DFT results

r2SCAN+U predicts that TiV2O6 [C2/m] has a highest magnetic moment on any atom of 0.75 μB, a Js of 0.00 T and an energy of the lowest non-ferromagnetic order relative to the ferromagnetic state of -8 meV per magnetic atom. r2SCAN+U predicts that triclinic LaMnRhO4 [P-1, triclinic] (remark: the magnetic order is undecided) has a highest magnetic moment on any atom of 4.18 μB, a Js of 0.32 T, a magnitude of the spin polarisation of the Fermi-level density of states of 16 % and an energy of the lowest non-ferromagnetic order relative to the ferromagnetic state of -3 meV per magnetic atom. r²SCAN gives tetragonal MnFe2CoPt4 [P4/mmm, tetragonal] (remark: the magnetic order is undecided) a highest magnetic moment on any atom of 3.99 μB, a Js of 0.54 T, a magnitude of the spin polarisation of the Fermi-level density of states of 67 % and an energy of the lowest non-ferromagnetic order relative to the ferromagnetic state of -34 meV per magnetic atom. r²SCAN predicts that hexagonal Fe4Ru3Pd [P-6m2, hexagonal] has a highest magnetic moment on any atom of 2.98 μB, a Js of 0.00 T, a magnitude of the spin polarisation of the Fermi-level density of states of 0.00 % and an energy of the lowest non-ferromagnetic order relative to the ferromagnetic state of -172 meV per magnetic atom.